Calculated properties

Compound & Symmetry & Functional & Remark & Static dielectric constant ε0 & experiment \\
\hline
RbCdF₃ & Pm3̄m, cubic & GGA-PBE & - & 16 & - \\
defect chalcopyrite CdGa₂Se₄ & - & GGA-PBE & - & 11 & static permittivity = 8.2 (along c) \\
ordered Sn₀.₅Ge₂.₅N₄ & I4̄, tetragonal & GGA-PBEsol & - & 14 & - \\
spinel ZnAl₂S₄ & - & GGA-PBEsol & - & 11 & - \\
Cs₂H₆SnO₆ & R3̄, rhombohedral & GGA-PBE & - & 7 & - \\
MgZn2CdO4 & Pm & GGA-PBEsol & doubtful & 11 & - \\
Ga₃B₃As₅N & P31m, trigonal & GGA-PBEsol & doubtful & 13 & - \\
Cs2AgInCl6 double perovskite & Fm-3m & GGA-PBEsol & doubtful & 10 & - \\
SiGe₃C₂O₄ & C2, monoclinic & PBE+D3(BJ) & - & 8 & - \\
Zn5S2Se2Te & Imm2 & GGA-PBEsol & doubtful & 10 & - \\
Na₂LiSc₃N₃Cl₃ & Cm, monoclinic & GGA-PBEsol & - & 13 & - \\
CdMg₂ZnO₄ & Pm, monoclinic & GGA-PBEsol & - & 8 & - \\